DFT results

monoclinic MgHg2S3 in Cm, monoclinic, Cm order by r2SCAN meta-GGA → volume per atom 25 Å³ per atom
ReFe2Al in F-43m, on the lattice of MnFe2Al by DFT (PBEsol) → net magnetic moment μ 0.6 μB per atom